Calculated properties

r²SCAN, with a whole hole predicts that FeCsSe2 (space group C2/c, No. 15) (element: Se, hole: whole) has a Se K-edge energy at the first inflection point (full core hole) of 12675.9 eV, a full-core-hole first-peak position in Se 1s XAS of 12683.6 eV, a full-core-hole (FCH) Se 1s photoabsorption cross section at the lowest-energy peak of 0.02 Mb and a photon energy of the most intense Se 1s NEXAFS resonance with a full core hole of 12683.6 eV.